Simulation summary

Calculations on hexagonal W$_2$Ti$_3$Si$_3$ [P6$_3$/mcm, hexagonal] with PET-MAD-S 1.6 (machine-learned potential) yield a cell volume per atom of 15.1 A^3/atom.

Calculations on a neutral S-on-Sn antisite in a sheet of SnS2 (36-atom cell) with hybrid DFT (HSE06) yield a theoretical widest band gap in the vicinity of the Fermi level of 2.151 eV and a theoretical HOMO-LUMO gap of 2.151 eV.

Calculations on the (101) surface plane of tetragonal Al$_4$CuPt [P4/mmm, tetragonal] (13.4 Å film) with DFT (PBEsol) yield a DOS near E$_F$ (about ±0.2 eV) of 0.398 states/eV per atom.

With DFT (PBEsol), we obtain for tin on the aluminum site (SnAl) (site 4 of 5) in tetragonal Al$_5$Cu$_2$Rh$_5$Nb$_2$ [P4mm, tetragonal] (10% Sn) a cell parameter a of 2.912 angstrom, a c-axis lattice parameter of 22.91 angstrom, an average of the 8 shortest interatomic distances from the doping site of 2.663 angstrom and a volume change per atom of 1.741 %.

Calculations on the (11-20) surface plane of rhombohedral HgCdSeTe [R3m, rhombohedral] (4.6 Å film) with DFT (PBE) yield an average nearest-neighbor distance of 2.669 angstrom, a film thickness t from the outermost nuclear positions of 3.020 angstrom and a minimum atomic pair distance r$_{min}$ of 2.609 angstrom.

With DFT (PBEsol), we obtain for In2Ga3AlN6 [P3m1] a theoretical widest band gap in the vicinity of the Fermi level of 0.466 eV and a theoretical HOMO-LUMO gap of 0.466 eV.

With DFT (LDA), we obtain for orthorhombic PdCdO$_2$ [Pmna, orthorhombic] (remark: doubtful: it includes the strain energy of another functional's geometry) an E$_{form}$ of -0.94 eV atom⁻¹.

With DFT (PBE), we obtain for trigonal Pb$_3$SSe$_2$ [P-3m1, trigonal] a cell volume per atom of 29.0 A^3/atom.

With DFT (PBEsol), we obtain for Mn substituting for Ti in C54 TiSi2 [Fddd] (1 in 12) a DOS near E$_F$ (about ±0.4 eV) of 0.353 states/eV per atom.

Calculations on K2NaCl3 [P-3m1] (under -1.2% of biaxial strain in the (0001) plane ({111} on the underlying cubic axes)) with DFT (PBE) yield a cell parameter a of 4.277 angstrom and a c-axis lattice parameter of 10.85 angstrom.

With DFT (r2SCAN), we obtain for sulfur on the phosphorus site (SP) in a sheet of PbPTe$_3$ (1 in 6) a theoretical widest band gap in the vicinity of the Fermi level of 0.730 eV and a theoretical HOMO-LUMO gap of 0.000 eV.

Calculations on a neutral scandium vacancy defect (VSc) in cubic Sc$_2$CdO$_4$ [Fd-3m, cubic] (28-atom cell) with DFT (r2SCAN) (remark: doubtful) yield a total spin moment m$_s$ of the cell of 3.001 μB.